BKS (force field) predicts that α-cristobalite SiO2 [P41212] has a total energy with respect to the C2/c structure of 9.52 meV/atom.